When TaNb2SiC4 (P3m1) is calculated with WC (remark: doubtful: it includes the strain energy of another functional's geometry), the enthalpy of formation is 0.07 eV/atom. When PbSi6C7 (I-4m2) is calculated with rev-vdW-DF2 (remark: doubtful: it includes the strain energy of another functional's geometry), the enthalpy of formation is 0.05 eV/atom. We ran MACE-MPA-0 (machine-learned potential) on ScRuNiIn (F-43m) and found that its enthalpy of formation is -0.37 eV/atom. When ScCu2Si2 (I4/mmm) is calculated with HSE06 (remark: doubtful: it includes the strain energy of another functional's geometry), the enthalpy of formation is -0.52 eV/atom. We ran HSE06 on CaScTiPt2 (I-4m2) and found that its enthalpy of formation is -0.96 eV/atom. When PtGeTe (Pmn21) is calculated with HSE06, the enthalpy of formation is -0.55 eV/atom. We ran r²SCAN on ordered In0.5Al0.5P0.25As0.75 (P3m1) and found that its enthalpy of formation is -0.49 eV/atom. When Tl4AsBi3 (P-43m) is calculated with r2SCAN+D3(BJ) (remark: doubtful: it includes the strain energy of another functional's geometry), the enthalpy of formation is 0.19 eV/atom. We ran PBEsol on Nb2IrPd (P4/mmm) and found that its enthalpy of formation is -0.45 eV/atom. When ordered Cd0.5Hg0.5O (Pmmn) is calculated with r2SCAN+D3(BJ), the enthalpy of formation is -0.78 eV/atom. When MgZn2S3 (P3m1) is calculated with PBEsol, the enthalpy of formation is -1.01 eV/atom. When PTaO4 (Cm) is calculated with HSE06, the enthalpy of formation is -2.14 eV/atom. When ZrPtPd2 (Cmcm) is calculated with HSE06 (remark: doubtful: it includes the strain energy of another functional's geometry), the enthalpy of formation is -1.08 eV/atom. We ran PBEsol on YRuSi (P4/nmm) and found that its enthalpy of formation is -0.86 eV/atom. When Ba2Cd2Au4ZnAg (C222) is calculated with vdW-DF-C09, the enthalpy of formation is -0.44 eV/atom. We ran PBEsol on ZrW (Fd-3m) and found that its enthalpy of formation is 0.12 eV/atom. When TiPtSi (F-43m) is calculated with LDA, the enthalpy of formation is -0.98 eV/atom. We ran r2SCAN+D4 on AlB2P2Sb (P3m1) (remark: doubtful: it includes the strain energy of another functional's geometry) and found that its enthalpy of formation is -0.07 eV/atom. When SrPtSn (P4/nmm) is calculated with BEEF-vdW, the enthalpy of formation is -0.72 eV/atom. When Te3SeO12 (P2) is calculated with MACE-MPA-0 (machine-learned potential), the enthalpy of formation is -0.84 eV/atom. We ran MACE-MPA-0 (machine-learned potential) on Zn2SnO4 (I-42m) and found that its enthalpy of formation is -1.51 eV/atom. We ran LDA on Sc2MnNiAu8 (I4/mmm) (remark: doubtful: it includes the strain energy of another functional's geometry) and found that its enthalpy of formation is -0.33 eV/atom. When CaScCu2Ge2 (P-3m1) is calculated with RPA@r2SCAN, the enthalpy of formation is -0.57 eV/atom. When Sc3CuGa5 (P-62m) is calculated with PBEsol, the enthalpy of formation is -0.62 eV/atom. We ran SevenNet-l3i5 (machine-learned potential) on NaAu3HfTe4 (P-43m) and found that its enthalpy of formation is -0.52 eV/atom. When ordered Y2Al0.5Ga0.5Si2 (C2/m) is calculated with PET-OMAD-S (machine-learned potential), the enthalpy of formation is -0.79 eV/atom. When NaCaLaF6 (P3) is calculated with SCAN (remark: doubtful: it includes the strain energy of another functional's geometry), the enthalpy of formation is -4.07 eV/atom. We ran LAK on sodalite-type Sr4Al6O12Te (remark: doubtful: it includes the strain energy of another functional's geometry) and found that its enthalpy of formation is -3.29 eV/atom. When Pb3SnO6 (R-3) is calculated with PBEsol, the enthalpy of formation is -1.20 eV/atom. We ran PET-OMAD-S (machine-learned potential) on Ti4AgAl3 (Pmmm) and found that its enthalpy of formation is -0.29 eV/atom. We ran r²SCAN on Sr2CaTe3 (P-3m1) and found that its enthalpy of formation is -2.00 eV/atom. We ran PET-OMAD-S (machine-learned potential) on ordered Sn0.5Ge0.5S0.5Se0.5 (R3m) and found that its enthalpy of formation is -0.35 eV/atom.